Calculated properties

Crystal, Symmetry, Case, Method, Remark, Result
V_O with 2 N substituted for 2 adjacent O near the amorphous SiO2/amorphous InGaZnO4 interface (model 2), -, 0.5 Å into the amorphous InGaZnO4 from interface 2, r²SCAN, one site in one model; the glass itself may hold the carrier; involves a charge at which two N have bonded as N2 or its anion; a nearby site is lower; a lower state of another sort isn't counted; the defect moves or rebonds away from this site; includes a wider rearrangement of the stack; an unsure charge correction; the same calculation in HSE06 missed its lab check, "ε(+3/0) − E_VBM, a-InGaZnO4 0.82 eV"
hexagonal La2O3, P-3m1, "Cr on La's site, net spin 1 μB at charge +2 and 2 μB at charge +1", HSE, "the carrier changes its orbital on the way; the host also self-traps holes; such barriers missed their lab check, and real ones can be far lower", "non-radiative hole-capture barrier by Marcus theory, starting from charge state +1 0.00 eV"
rhombohedral perovskite AlLaO3, -, aluminum-site vanadium, DD-RSH-CAM, this method missed its lab check on levels, zero-phonon line energy E_ZPL for capture of an electron by the defect with charge +1 3.44 eV; Franck–Condon shift for electron capture at charge +1 1.15 eV; avg. phonon energy (e⁻ capture at q = +1) 90 meV; lower bound to the Huang-Rhys S factor for electron capture at a centre in charge state +1 12.8; classical electron capture barrier for charge state +1 1.14 eV; vertical emission energy for radiative electron capture by the +1 state 2.29 eV
a-GaZnO (Ga:Zn = 2:1), -, "Zn atom (bonded to 4 O; 3.88 Å from the defect) at an O vacancy holding one H (charge -1; as H on metal; the missing O was bonded to 3 Ga; nearest metals Ga at 1.2 Å, Ga at 1.8 Å, Ga at 2.8 Å, Ga at 2.9 Å and Zn at 3.5 Å)", HSE06 on r²SCAN geometries, such values missed their lab check; a learned potential made the glass; metals trap two of the electrons, ⁶⁷Zn quadrupolar coupling constant C_Q -19.8 MHz
CH3CH2CCH adsorbed on Co/Si-terminated CoSi2(110), -, -, detailed balance with unit sticking on rev-vdW-DF2, this method missed its lab check on binding energies, log10 of the desorption rate constant in s⁻¹ at 200 °C -8.7; log10 of the desorption rate constant in s⁻¹ at 300 °C -4.0; log10 of the desorption rate constant in s⁻¹ at 400 °C -0.7
adsorbate-free W(110), -, "C atom (in C12H30MoN4; bonded to 3 H and C; one of 6 alike) of reacted Mo(NtBu)2(NMe2)2 (split into C10H24MoN3 (on W) and C2H6N (on W)), coverage 0.67 per nm²", r²SCAN on r²SCAN+rVV10 geometries, other products may be lower, "Bader effective charge of carbon in the ground state -0.04 e; C Bader charge (core-hole state, incl. hole charge) -1.11 e; screening electrons gained by the adsorbate with the core hole (Bader count, which overstates charge transfer) 0.56; spread of initial-state C 1s binding-energy shifts over like sites (maximum minus minimum) 0.32 eV"
zinc-blende GaP, "F-43m, #216", "vacancy on the phosphorus sublattice complexed with phosphorus-site tellurium (V_P–Te_P), charge +1, spin 1/2, about C1 symmetry, nucleus: P with 4 Ga at 2.33 to 2.37 Å, 2.37 Å from the atom with the most spin", DD-PBE0 on HSE06 geometries, this charge is never the stable one, spin density integrated over the atom's Voronoi cell 0.062 electrons
adsorbate-free Ir(111), -, "band of the bend of CH bonded to two C and Ir (the 5th highest in wavenumber of 5 such; 3 modes per cell) at the reacting site after the step RuCp2 → Ru(C5H5)* + C5H5*, 1.0 nm² cell", rev-vdW-DF2, such values missed their lab check in r2SCAN+rVV10; the product may have lower forms, intensity-weighted average harmonic wavenumber 807 cm⁻¹